{"compound": "tetragonal BaNiZnAs₂", "space_group": "I4̄m2", "method": "GGA-PBEsol", "volume [Å³ per atom]": 20.3}
{"compound": "rhombohedral In₅As₂Sb₃", "space_group": "R3̄m", "method": "GGA-PBEsol", "volume [Å³ per atom]": 25.5}
{"compound": "trigonal Cs₂SnF₆", "space_group": "P3̄m1", "method": "GGA-PBEsol", "volume [Å³ per atom]": 19.0}
{"compound": "SrSbS2I", "space_group": "P21/m", "method": "GGA-PBEsol", "volume [Å³ per atom]": 32.5}